[r²SCAN+rVV10] amorphous HfSiO4, one N2 molecule, at one cell's lowest site, centred 2.59 Å from the nearest atom of the undisturbed glass, closest contact N to O 2.65 Å, at rest (remark: a learned potential made the glass): harmonic wavenumber ν̃ of the highest-frequency guest mode in a rigid glass matrix = 2500 1/cm, 2nd highest harmonic vibrational wavenumber of the guest in the rigid glass = 220 1/cm, 3rd highest guest harmonic frequency in the frozen-host approximation = 200 1/cm, harmonic wavenumber ν̃ of the 4th highest guest mode in a rigid glass matrix = 140 1/cm, harmonic wavenumber ν̃ of the 5th highest guest mode in a rigid glass matrix = 120 1/cm, harmonic wavenumber ν̃ of the 6th highest guest mode in a rigid glass matrix = 70 1/cm
[r²SCAN+rVV10] a-SiCN:H (39 at.% H, Si36N22C28H54), one Ne atom, transition state at the bottleneck of one simulation cell, in a ring of 13 Si, 10 C and 3 N atoms, centered 2 Å from the nearest atom of the unperturbed glass, shortest contact Ne–H 2.12 Å (remark: the glass is a bond-switching model): harmonic wavenumber ν̃ of the highest-frequency guest mode in a rigid glass matrix = 200 1/cm, 2nd highest harmonic vibrational wavenumber of the guest in the rigid glass = 130 1/cm
[r²SCAN+rVV10] amorphous porous organosilicate (SiCOH) with a 2:3 molar ratio of methyl groups to silicon (Si27C18O45H54 structural model), one NH3 molecule, transition state with a closest contact of 2.29 Å between two H atoms, at the bottleneck of one cell, centered 2.45 Å from the nearest atom of the glass before insertion (remark: the glass is a bond-switching model; the top is approximate, as no saddle converged): harmonic wavenumber ν̃ of the 7th highest guest mode in a rigid glass matrix = 230 1/cm, harmonic wavenumber ν̃ of the 8th highest guest mode in a rigid glass matrix = 200 1/cm, harmonic wavenumber ν̃ of the 9th highest guest mode in a rigid glass matrix = 180 1/cm, harmonic wavenumber ν̃ of the 10th highest guest mode in a rigid glass matrix = 110 1/cm, harmonic wavenumber ν̃ of the 11th highest guest mode in a rigid glass matrix = 60 1/cm
[r²SCAN+rVV10] a-Si4O5N2, one N2 molecule, site of lowest insertion energy in one supercell, nearest atom of the unperturbed glass 2.75 Å from its center, tightest contact N–O 2.72 Å, thermal motion neglected (remark: a learned potential made the glass): harmonic wavenumber ν̃ of the highest-frequency guest mode in a rigid glass matrix = 2500 1/cm, 2nd highest harmonic vibrational wavenumber of the guest in the rigid glass = 200 1/cm, 3rd highest guest harmonic frequency in the frozen-host approximation = 180 1/cm, harmonic wavenumber ν̃ of the 4th highest guest mode in a rigid glass matrix = 160 1/cm, harmonic wavenumber ν̃ of the 5th highest guest mode in a rigid glass matrix = 140 1/cm, harmonic wavenumber ν̃ of the 6th highest guest mode in a rigid glass matrix = 60 1/cm
[r²SCAN+rVV10] amorphous SiO_x network with stoichiometry x = 1.5 (represented by Si44O66), one H2 molecule, at the transition state in the bottleneck of one simulation cell, within a ring of 6 Si and 6 O, centered 2.23 Å from the nearest atom of the unperturbed glass, shortest contact H···O 2.46 Å (remark: the glass is a bond-switching model): harmonic wavenumber ν̃ of the highest-frequency guest mode in a rigid glass matrix = 4470 1/cm, 2nd highest harmonic vibrational wavenumber of the guest in the rigid glass = 630 1/cm, 3rd highest guest harmonic frequency in the frozen-host approximation = 550 1/cm, harmonic wavenumber ν̃ of the 4th highest guest mode in a rigid glass matrix = 280 1/cm, harmonic wavenumber ν̃ of the 5th highest guest mode in a rigid glass matrix = 230 1/cm
[r²SCAN+rVV10] organosilicate glass (SiCOH) with 25% of its bridges as Si-CH2-Si (Si32C16O48H32 model), one CO2 molecule, at one cell's bottleneck, in a ring of 8 Si and 8 O atoms, centred 2.13 Å from the nearest atom of the undisturbed glass, closest contact O to H 2.10 Å, at the transition state (remark: the glass is a bond-switching model): harmonic wavenumber ν̃ of the 7th highest guest mode in a rigid glass matrix = 90 1/cm, harmonic wavenumber ν̃ of the 8th highest guest mode in a rigid glass matrix = 80 1/cm
[r²SCAN+rVV10] organosilicate glass (SiCOH) with CH3/Si = 1 (Si22C22O33H66 model), one CO2 molecule, site of lowest insertion energy in one supercell, nearest atom of the unperturbed glass 2.42 Å from its center, tightest contact O–H 2.48 Å, thermal motion neglected (remark: the glass is a bond-switching model): harmonic wavenumber ν̃ of the 7th highest guest mode in a rigid glass matrix = 80 1/cm, harmonic wavenumber ν̃ of the 8th highest guest mode in a rigid glass matrix = 70 1/cm, harmonic wavenumber ν̃ of the 9th highest guest mode in a rigid glass matrix = 60 1/cm
[r²SCAN+rVV10] a-HfO2, one Ne atom, site of lowest insertion energy in one supercell, nearest atom of the unperturbed glass 2.33 Å from its center, tightest contact Ne–O 2.44 Å, thermal motion neglected (remark: a learned potential made the glass; bonds of the glass change; a structure isn't fully relaxed): harmonic wavenumber ν̃ of the highest-frequency guest mode in a rigid glass matrix = 250 1/cm, 2nd highest harmonic vibrational wavenumber of the guest in the rigid glass = 190 1/cm, 3rd highest guest harmonic frequency in the frozen-host approximation = 140 1/cm